Computed values

We ran HISS on interstitial H near the a-ZrO2/a-Al2O3 interface (0.3 Å deep in the amorphous Al2O3 measured from interface #2, number of bonds: 1 to O for charge +1 e, 2 to Zr for charge -1 e) (remark: one site in one model; a metastable level in HSE06; the H stays a proton, with its electrons on the stack's own atoms; the same calculation in HSE06 missed its lab check) and found that its (0/-1) charge transition level above the VBM of amorphous ZrO2 is 2.92 eV.